First-principles data

## TaMo<sub>2</sub>WN<sub>4</sub> (No. 187), Sn<sub>Mo</sub>, 1 in 8
optB88-vdW results
remark: doubtful: it includes the strain energy of another functional's geometry
ΔE<sub>sub</sub>: 4.13 eV

## demicheleite-(I) (BiSI), Hf<sub>Bi</sub>, 1 in 8
r²SCAN+rVV10 results
remark: doubtful: it includes the strain energy of another functional's geometry
ΔE<sub>sub</sub>: -1.52 eV

## 1T-TiSe<sub>2</sub> (No. 164), S<sub>Se</sub>, 1 in 18
PET-OMat-S (machine-learned potential) results
remark: doubtful: it includes the strain energy of another functional's geometry
ΔE<sub>sub</sub>: -0.28 eV

## Al<sub>2</sub>YGe<sub>2</sub> (No. 164), Bi<sub>Ge</sub>, 1 in 12
PET-OMAD-S (machine-learned potential) results
ΔE<sub>sub</sub>: 1.37 eV

## GaLi<sub>2</sub>PTe (No. 123), Sn<sub>P</sub>, 1 in 5
PW91 results
remark: doubtful: it includes the strain energy of another functional's geometry
ΔE<sub>sub</sub>: 1.20 eV

## ScHf3 (P63/mmc), Y substituting for Sc, 1 in 6
PBE results
ΔE<sub>sub</sub>: 0.51 eV

## SnZnMgO<sub>4</sub> (No. 74), Bi<sub>Sn</sub>, 1 in 4
PBEsol results
ΔE<sub>sub</sub>: 2.90 eV

## YScAl2N4 (R-3m), O substituting for N (next to 3 Al and 3 Y), 1 in 16
PBEsol results
ΔE<sub>sub</sub>: -2.72 eV